Calculated properties

We ran DFT (PBE) on a (11-20)-oriented surface of delafossite AgRhO2 (R-3m, No. 166) (slab thickness = 6.2 Å) and found that its surface energy is 1.18 J/m².
We ran EAM (force field) on the (11-20) surface of FeMo2 (P-3m1) (8.7 Å film) and found that its surface energy is 2.00 J/m².
We ran DFT (PBEsol) on a (010)-oriented surface of Pt3NiSi4 (P21/m, No. 11) (slab thickness = 7.1 Å) and found that its surface energy is 1.78 J/m².
We ran r2SCAN+SOC on the (11-20) surface of TiHfCN (R3m) (9.4 Å film) (remark: doubtful: it includes the strain energy of another functional's geometry) and found that its surface energy is 3.37 J/m².
When a (110)-oriented surface of CoCu2 (I4/mmm, No. 139) (slab thickness = 6.9 Å) is calculated with DFT (PBEsol), the surface energy is 2.14 J/m².
We ran r2SCAN meta-GGA on a (010)-oriented surface of tantalum(V) oxide (Cmmm, No. 65) (slab thickness = 13.1 Å) (remark: doubtful: it includes the strain energy of another functional's geometry) and found that its surface energy is 0.84 J/m².
When a (110)-oriented surface of FeCo4 (I4/mmm, No. 139) (slab thickness = 5.3 Å) is calculated with DFT (PBE), the surface energy is 2.47 J/m².
We ran DFT (PBEsol) on the (11-20) surface of Hg2SSe (P3m1) (8.5 Å film) and found that its surface energy is 0.17 J/m².
We ran r2SCAN meta-GGA on a (110)-oriented surface of β-cristobalite silicon(IV) oxide (I-42d, No. 122) (slab thickness = 10.6 Å) and found that its surface energy is 2.20 J/m². Measurements on SiO2 (amorphous) find a mean surface energy of 0.26 J/m² (siloxane (Si-O-Si) surface).
When a (010)-oriented surface of Pb5S4Se (Immm, No. 71) (slab thickness = 5.9 Å) is calculated with DFT (PBEsol), the surface energy is 0.18 J/m².
When the (110) surface of L10 NiCu (P4/mmm) (10.5 Å film) is calculated with r2SCAN meta-GGA (remark: doubtful: it includes the strain energy of another functional's geometry), the surface energy is 2.16 J/m².
We ran WC on the (100) surface of AuCuSn8 (C222) (6.4 Å film) (remark: doubtful: it includes the strain energy of another functional's geometry) and found that its surface energy is 0.63 J/m².
When a (110)-oriented surface of CoNiB (Fmmm, No. 69) (slab thickness = 3.6 Å) is calculated with DFT (PBE), the surface energy is 2.37 J/m².
We ran PET-OMat-S (machine-learned potential) on a (11-20)-oriented surface of GaAlN2 (P3m1, No. 156) (slab thickness = 9.4 Å) and found that its surface energy is 1.96 J/m².
We ran PET-OMat-S (machine-learned potential) on a (100)-oriented surface of lithium nickel dioxide (C2/m, No. 12) (slab thickness = 9.6 Å) and found that its surface energy is 1.20 J/m².
When the (11-20) surface of CdSiCS (P3m1) (6.7 Å film) is calculated with AM05 (remark: doubtful: it includes the strain energy of another functional's geometry), the surface energy is 0.58 J/m².
When a (100)-oriented surface of Cd5SSe4 (Imm2, No. 44) (slab thickness = 4.3 Å) is calculated with PET-OMat-S (machine-learned potential), the surface energy is 0.22 J/m².
When the (11-20) surface of ilmenite CdSnO3 (R-3) (8.2 Å film) is calculated with PET-OMAD-S+D3(BJ) (machine-learned potential), the surface energy is 1.47 J/m².
When a (11-20)-oriented surface of In5P2As3 (R3m, No. 160) (slab thickness = 4.3 Å) is calculated with DFT (PBE), the surface energy is 0.39 J/m².
When a (0001)-oriented surface of tin(IV) oxide (P3121, No. 152) (slab thickness = 8.3 Å) is calculated with DFT-LDA, the surface energy is 0.86 J/m².
When the (10-10) surface of RhCo (R-3m) (6.1 Å film) is calculated with DFT (PBE), the surface energy is 2.18 J/m².
We ran MACE-MPA-0 (machine-learned potential) on a (100)-oriented surface of RuIrCo (Imm2, No. 44) (slab thickness = 5.4 Å) and found that its surface energy is 2.61 J/m².
We ran EAM (force field) on the (11-20) surface of hcp Al (P63/mmc) (21.5 Å film) and found that its surface energy is 0.98 J/m². When Al (phase not stated) is measured, the mean surface energy is 1.08 J/m² (at melting point).
We ran DFT (PBE) on a (10-10)-oriented surface of TiSiC2 (P63mc, No. 186) (slab thickness = 8.4 Å) and found that its surface energy is 1.87 J/m².